DFT results

C13H13N3O5 (P-1) | r2SCAN+rVV10 | electron density of states mass: 16 m_e | effective density of conduction states at 300 K: 1.6e+21 per cm³ | distance to the next conduction band: 0.18 eV | hole mass: 8.1 m_e | hole density of states mass: 8.1 m_e | effective density of valence states at 300 K: 5.8e+20 per cm³
Sc4N2Se3 (C2/m) | r²SCAN | electron density of states mass: 2.0 m_e | effective density of conduction states at 300 K: 7.2e+19 per cm³ | distance to the next conduction band: 0.82 eV | hole mass: 0.85 m_e | hole density of states mass: 2.0 m_e | effective density of valence states at 300 K: 7.4e+19 per cm³